Simulation summary

Formula  Space group  System  Theory  Calculated band gap [eV]  measured
ordered MgS₀.₇₅Te₀.₂₅  Pm  -  SCAN  2.6  -
8H-ZnS  P6₃mc  -  GLLB-SC  3.8  band gap 3.83 eV (8H)
KAlZr₂O₆  Amm2  started as Amm2  HSE06@PBE  4.8  -
TiSi₆C₇  R3m  +0.75% biaxial strain in the (0001) plane  PBEsol  0.9  -
Mg₃Hf₂O₇  Cmc2₁  +4.5% biaxial strain in the (001) plane  LAK  4.6  -
Mo3WSi8  Immm  +1.5% biaxial strain in the (010) plane  revTPSS  0.0  -
Pb2In2Se5  P-3m1  on the lattice of Pb2Bi2Se5  GW (G0W0 from PBEsol)  0.6  -
ordered Sn₀.₅Ge₀.₅Se₀.₂₅Te₀.₇₅  Cm  -2% uniaxial strain along [001]  PBEsol  0.2  -
TiWZn₆  P4/mmm  -  PBE  0.0  -
NiPtGeSi  Pm  -  PBE  0.0  -
InAlN2  P3m1  P3m1 order with 12% unlike pairs  HSE06  0.9  Al0.5In0.5N (alloy, wurtzite, P63mc): optical gap 2.56 eV (film, sputtered on sapphire, degenerate n-type 10^20-10^21 cm-3, Burstein-Moss shifted)
ordered Rb₀.₅Li₀.₅TaO₃  R32  on the lattice of KLiTa2O6  HSE06@PBE  4.3  -